Simulation summary

When Li2Mn3S4 in Pban, no. 50 is calculated with r2SCAN+rVV10, the density is 2.84 g cm⁻³, the energy relative to competing phases is 97 meV per atom and the cohesive energy E_c is 4.02 eV/atom.
We ran DFT (PBE) on Co3InSnS2 in R-3m and found that its density is 7.10 g cm⁻³, its energy relative to competing phases is 20 meV per atom, its cohesive energy E_c is 4.15 eV/atom and its electronic density of states at the Fermi level N(E_F) is 0.21 per eV per atom.
We ran DFT (PBE) on NiPd2Pt in I4/mmm, no. 139 and found that its density is 13.42 g cm⁻³, its energy relative to competing phases is 43 meV per atom, its cohesive energy E_c is 4.43 eV/atom and its electronic density of states at the Fermi level N(E_F) is 1.50 per eV per atom.
We ran DFT (PBE) on TaOsIr2 in P4/mmm, no. 123 and found that its density is 20.78 g cm⁻³, its energy relative to competing phases is -12 meV per atom, its cohesive energy E_c is 8.32 eV/atom and its electronic density of states at the Fermi level N(E_F) is 0.60 per eV per atom.
When LaHBr2 in P63/mmc is calculated with DFT (PBE), the density is 4.24 g cm⁻³, the energy relative to competing phases is -58 meV per atom and the cohesive energy E_c is 3.94 eV/atom.
We ran r2SCAN+rVV10 on CaGa2As2 in R-3m and found that its density is 4.83 g cm⁻³, its energy relative to competing phases is -22 meV per atom and its cohesive energy E_c is 3.65 eV/atom. As measured, CaGa2As2 (trigonal) has a density of 4.793 g/cm³ (200 K, calculated from X-ray cell).
We ran r2SCAN+rVV10 on bismuth zinc titanate (Bi2ZnTiO6) in Pm, no. 6 and found that its density is 7.68 g cm⁻³, its energy relative to competing phases is 40 meV per atom and its cohesive energy E_c is 4.87 eV/atom.
When RbBiS2 in R-3m is calculated with r2SCAN meta-GGA, the density is 5.16 g cm⁻³ and the energy relative to competing phases is -60 meV per atom.
We ran r2SCAN+U on nickel oxalate (NiC2O4) in P21/c, no. 14 and found that its density is 3.54 g cm⁻³ and its energy relative to competing phases is 88 meV per atom.
When Na3TlBi2 in I41/amd, no. 141 is calculated with r2SCAN meta-GGA, the density is 6.79 g cm⁻³, the energy relative to competing phases is 27 meV per atom, the cohesive energy E_c is 2.00 eV/atom and the electronic density of states at the Fermi level N(E_F) is 0.20 per eV per atom.
We ran r2SCAN meta-GGA on Rh7Ge in P-6m2 and found that its density is 11.95 g cm⁻³, its cohesive energy E_c is 5.35 eV/atom and its electronic density of states at the Fermi level N(E_F) is 0.919 per eV per atom.
When SrCu2S2 in P-3m1, no. 164 is calculated with r2SCAN+rVV10, the density is 5.07 g cm⁻³, the energy relative to competing phases is 37 meV per atom and the cohesive energy E_c is 4.36 eV/atom.
We ran r2SCAN+rVV10 on PdTiF8 in C2, no. 5 and found that its density is 4.21 g cm⁻³, its energy relative to competing phases is 6 meV per atom and its cohesive energy E_c is 4.16 eV/atom.
When Ni2Ir3Be in P4/mmm, no. 123 is calculated with r2SCAN meta-GGA, the density is 16.34 g cm⁻³, the cohesive energy E_c is 5.85 eV/atom and the electronic density of states at the Fermi level N(E_F) is 0.76 per eV per atom.
We ran r2SCAN meta-GGA on Mo2RuH2 in P3m1 and found that its density is 10.11 g cm⁻³, its energy relative to competing phases is 15 meV per atom, its cohesive energy E_c is 4.44 eV/atom and its electronic density of states at the Fermi level N(E_F) is 0.45 per eV per atom.
We ran r2SCAN meta-GGA on Cs2Np2F13 in P-3, no. 147 and found that its density is 4.98 g cm⁻³, its energy relative to competing phases is 97 meV per atom, its cohesive energy E_c is 4.57 eV/atom and its electronic density of states at the Fermi level N(E_F) is 0.62 per eV per atom.
When sodium lanthanum sulfide (NaLaS2) in P-3m1, no. 164 is calculated with r2SCAN meta-GGA, the density is 3.63 g cm⁻³, the energy relative to competing phases is 29 meV per atom and the cohesive energy E_c is 4.83 eV/atom.
When LiTiPtGa in P4/nmm, no. 129 is calculated with r2SCAN meta-GGA, the density is 8.85 g cm⁻³, the energy relative to competing phases is 302 meV per atom, the cohesive energy E_c is 4.26 eV/atom and the electronic density of states at the Fermi level N(E_F) is 0.31 per eV per atom.
When BaVO3 in P63/mmc, no. 194 is calculated with r2SCAN+U, the density is 5.70 g cm⁻³ and the energy relative to competing phases is 121 meV per atom.
When CrRh2O6 in P42/mnm, no. 136 is calculated with r2SCAN meta-GGA, the density is 6.48 g cm⁻³, the energy relative to competing phases is -1 meV per atom, the cohesive energy E_c is 4.86 eV/atom and the electronic density of states at the Fermi level N(E_F) is 0.23 per eV per atom.
When LuBiTa2O8 in P2, no. 3 is calculated with r2SCAN meta-GGA, the density is 9.53 g cm⁻³, the energy relative to competing phases is 25 meV per atom and the cohesive energy E_c is 6.72 eV/atom.
When TbMn2Si2 in I4/mmm, no. 139 is calculated with DFT (PBE), the density is 6.85 g cm⁻³, the energy relative to competing phases is -73 meV per atom and the electronic density of states at the Fermi level N(E_F) is 0.50 per eV per atom.
When NaAg2PS4 in I-42m, no. 121 is calculated with r2SCAN meta-GGA, the density is 3.68 g cm⁻³, the energy relative to competing phases is 0 meV per atom and the cohesive energy E_c is 3.28 eV/atom.
When potassium hexafluorozirconate (K2ZrF6) in C2/c, no. 15 is calculated with DFT (PBE), the density is 3.42 g cm⁻³, the energy relative to competing phases is 13 meV per atom and the cohesive energy E_c is 5.05 eV/atom. As measured, it has a density of 3.48 g/cm³ (298 K).